Calculated properties

r²SCAN predicts that H_O (one H on an O site) in amorphous In-Si-Zn oxide with In:Si:Zn = 3:1:2 (q = -1, H–In = 1.81 and 1.98 Å, nearest O at 2.19 Å from H) (remark: a learned potential made the glass; this method's wavenumbers just missed their lab check) has a maximum harmonic vibrational wavenumber of H of 1643 1/cm and a Bader net charge on hydrogen of -0.44 e.
r²SCAN predicts that interstitial H in amorphous In-W oxide (In:W = 14:1) (charge -1, with H bonded to In at 1.77 Å, In at 1.99 Å, and 2.54 Å from the nearest O) (remark: a learned potential made the glass; this method's wavenumbers just missed their lab check) has a maximum harmonic vibrational wavenumber of H of 1741 1/cm and a Bader net charge on hydrogen of -0.43 e.
r²SCAN predicts that an O vacancy holding one H in amorphous In-Sn oxide (In:Sn = 5:1) (charge +1, with H bonded to In at 1.93 Å, In at 2.12 Å, Sn at 2.24 Å, and 2.49 Å from the nearest O) (remark: a learned potential made the glass; this method's wavenumbers just missed their lab check) has a maximum harmonic vibrational wavenumber of H of 1329 1/cm and a Bader net charge on hydrogen of -0.51 e.
r²SCAN gives a V_O filled by one H in amorphous In-Hf-O, In:Hf = 5:1 (charge state +1, H bonded to In (1.70 Å), closest O 2.40 Å away from H) (remark: a learned potential made the glass; this method's wavenumbers just missed their lab check) a maximum harmonic vibrational wavenumber of H of 1863 1/cm and a Bader net charge on hydrogen of -0.29 e.
r²SCAN predicts that H_O (one H in an O vacancy) in amorphous In₂O₃, modelled in 150-atom cells (q = -1, H–In = 1.92 and 1.97 Å, nearest O at 2.58 Å from H) (remark: a learned potential made the glass; this method's wavenumbers just missed their lab check) has a maximum harmonic vibrational wavenumber of H of 1310 1/cm and a Bader net charge on hydrogen of -0.52 e.
r²SCAN gives hydrogen interstitial defect in a-Sn-Zn-O, Sn/Zn = 1/1 (H attached to both Sn (1.73 Å) and Zn (2.09 Å), 2.25 Å from the closest O, charge state q = -1) (remark: a learned potential made the glass; this method's wavenumbers just missed their lab check) a maximum harmonic vibrational wavenumber of H of 1694 1/cm and a Bader net charge on hydrogen of -0.35 e.
r²SCAN predicts that an O vacancy holding one H in amorphous In-W-Zn oxide (In:W:Zn = 3:1:2) (charge -1, with H bonded to Zn at 1.71 Å, Zn at 1.87 Å, and 2.79 Å from the nearest O) (remark: a learned potential made the glass; this method's wavenumbers just missed their lab check) has a maximum harmonic vibrational wavenumber of H of 1265 1/cm and a Bader net charge on hydrogen of -0.45 e.
r²SCAN predicts that hydrogen interstitial defect in a-In-Mg-O, In/Mg = 5/1 (q = -1, H–In = 1.81 and 1.88 Å, nearest O at 2.61 Å from H) (remark: a learned potential made the glass; this method's wavenumbers just missed their lab check) has a maximum harmonic vibrational wavenumber of H of 1796 1/cm and a Bader net charge on hydrogen of -0.44 e.
r²SCAN gives H_O (one H on an O site) in amorphous Al-Sn-Zn oxide with Al:Sn:Zn = 1:2:4 (charge state -1, H bonded to Sn (1.73 Å), closest O 2.71 Å away from H) (remark: a learned potential made the glass; this method's wavenumbers just missed their lab check) a maximum harmonic vibrational wavenumber of H of 1818 1/cm and a Bader net charge on hydrogen of -0.40 e.
r²SCAN gives an O vacancy holding one H in amorphous In-Ti oxide (In:Ti = 5:1) (charge +1, with H bonded to In at 1.92 Å, In at 2.09 Å, and 2.61 Å from the nearest O) (remark: a learned potential made the glass; this method's wavenumbers just missed their lab check) a maximum harmonic vibrational wavenumber of H of 1331 1/cm and a Bader net charge on hydrogen of -0.51 e.
r²SCAN gives a V_O filled by one H in amorphous In-Ta-O, In:Ta = 5:1 (q = -1, H–In = 1.77 and 2.25 Å, nearest O at 2.43 Å from H) (remark: a learned potential made the glass; this method's wavenumbers just missed their lab check) a maximum harmonic vibrational wavenumber of H of 1573 1/cm and a Bader net charge on hydrogen of -0.42 e.